When niobium arsenide [Pnma] is calculated with phonons alone in r2SCAN, at 300 K, the mean free path of electrons at 300 K in r2SCAN, with any correction for spin-orbit coupling is 5.0 nm and the phonon-limited resistivity at 300 K in r2SCAN, with any correction for spin-orbit coupling is 56.23 μΩ cm.
We ran phonons alone in r2SCAN, at 300 K on AlCuNb [Amm2] and found that its mean free path of electrons at 300 K in r2SCAN, with any correction for spin-orbit coupling is 5.4 nm and its phonon-limited resistivity at 300 K in r2SCAN, with any correction for spin-orbit coupling is 60.03 μΩ cm.
We ran the Boltzmann equation for a metal (on r2SCAN's electron-phonon coupling, with PBEsol's spin-orbit correction) on ordered Hf0.5Zr0.5N [R-3m] and found that its mean free path of electrons at 300 K in r2SCAN, with any correction for spin-orbit coupling is 4.3 nm, its phonon-limited resistivity at 300 K in r2SCAN, with any correction for spin-orbit coupling is 19.34 μΩ cm, its resistivity at 300 K of a square wire 8 nm wide in r2SCAN, with any correction for spin-orbit coupling is 27.3 μΩ cm, its Drude lifetime of the electrons at 300 K in r2SCAN, with any correction for spin-orbit coupling is 4.2 fs, its ratio of the highest to the lowest resistivity by direction is 1.23 and its phonon-limited resistivity at 300 K along the best direction is 18.14 μΩ cm.
When Y4N3 [R-3m] is calculated with phonons alone in r2SCAN, at 300 K, the mean free path of electrons at 300 K in r2SCAN, with any correction for spin-orbit coupling is 10.9 nm and the phonon-limited resistivity at 300 K in r2SCAN, with any correction for spin-orbit coupling is 29.72 μΩ cm.
When SbSc4Te3 [I4/mmm] is calculated with the Boltzmann equation for a metal (on r2SCAN's electron-phonon coupling, with PBEsol's spin-orbit correction), the mean free path of electrons at 300 K in r2SCAN, with any correction for spin-orbit coupling is 4.4 nm, the phonon-limited resistivity at 300 K is 39.99 μΩ cm, the resistivity at 300 K of a square wire 8 nm wide in r2SCAN, with any correction for spin-orbit coupling is 42.0 μΩ cm, the Drude lifetime of the electrons at 300 K in r2SCAN, with any correction for spin-orbit coupling is 7.6 fs, the ratio of the highest to the lowest resistivity by direction in r2SCAN, with any correction for spin-orbit coupling is 2.16 and the phonon-limited resistivity at 300 K along the best direction in r2SCAN, with any correction for spin-orbit coupling is 32.84 μΩ cm.
We ran phonons alone in r2SCAN, at 300 K on BNb5Si3 [P63/mcm] and found that its mean free path of electrons at 300 K in r2SCAN, with any correction for spin-orbit coupling is 4.4 nm and its phonon-limited resistivity at 300 K in r2SCAN, with any correction for spin-orbit coupling is 39.89 μΩ cm.
We ran phonons alone in r2SCAN, at 300 K on Y3Mg2Pd3 [P63/mcm] and found that its mean free path of electrons at 300 K in r2SCAN, with any correction for spin-orbit coupling is 3.9 nm and its phonon-limited resistivity at 300 K is 67.98 μΩ cm.
We ran the Boltzmann equation for a metal (on r2SCAN's electron-phonon coupling, with PBEsol's spin-orbit correction) on HfNbC2 [R-3m] and found that its mean free path of electrons at 300 K in r2SCAN, with any correction for spin-orbit coupling is 5.0 nm, its phonon-limited resistivity at 300 K is 21.97 μΩ cm, its resistivity at 300 K of a square wire 8 nm wide in r2SCAN, with any correction for spin-orbit coupling is 34.9 μΩ cm, its Drude lifetime of the electrons at 300 K in r2SCAN, with any correction for spin-orbit coupling is 6.5 fs, its ratio of the highest to the lowest resistivity by direction in r2SCAN, with any correction for spin-orbit coupling is 1.14 and its phonon-limited resistivity at 300 K along the best direction in r2SCAN, with any correction for spin-orbit coupling is 20.13 μΩ cm.
When hexagonal ZrP [P63/mmc] is calculated with phonons alone in r2SCAN, at 300 K, the mean free path of electrons at 300 K in r2SCAN, with any correction for spin-orbit coupling is 9.0 nm and the phonon-limited resistivity at 300 K in r2SCAN, with any correction for spin-orbit coupling is 29.14 μΩ cm.
We ran the Boltzmann equation for a metal (on r2SCAN's electron-phonon coupling, with PBEsol's spin-orbit correction) on CTaW [P3m1] and found that its mean free path of electrons at 300 K in r2SCAN, with any correction for spin-orbit coupling is 9.4 nm, its phonon-limited resistivity at 300 K is 12.69 μΩ cm, its resistivity at 300 K of a square wire 8 nm wide in r2SCAN, with any correction for spin-orbit coupling is 24.5 μΩ cm, its Drude lifetime of the electrons at 300 K in r2SCAN, with any correction for spin-orbit coupling is 11.7 fs, its ratio of the highest to the lowest resistivity by direction in r2SCAN, with any correction for spin-orbit coupling is 1.27 and its phonon-limited resistivity at 300 K along the best direction in r2SCAN, with any correction for spin-orbit coupling is 10.88 μΩ cm.
We ran the Boltzmann equation for a metal (on r2SCAN's electron-phonon coupling, with PBEsol's spin-orbit correction) on Y3IrO [Cmcm] and found that its mean free path of electrons at 300 K in r2SCAN, with any correction for spin-orbit coupling is 4.0 nm, its phonon-limited resistivity at 300 K in r2SCAN, with any correction for spin-orbit coupling is 94.05 μΩ cm, its resistivity at 300 K of a square wire 8 nm wide in r2SCAN, with any correction for spin-orbit coupling is 79.0 μΩ cm, its Drude lifetime of the electrons at 300 K is 11.8 fs, its ratio of the highest to the lowest resistivity by direction in r2SCAN, with any correction for spin-orbit coupling is 4.41 and its phonon-limited resistivity at 300 K along the best direction in r2SCAN, with any correction for spin-orbit coupling is 63.47 μΩ cm.
We ran phonons alone in r2SCAN, at 300 K on Al4Cu2LaSi [Pmm2] and found that its mean free path of electrons at 300 K in r2SCAN, with any correction for spin-orbit coupling is 17.4 nm and its phonon-limited resistivity at 300 K is 15.07 μΩ cm.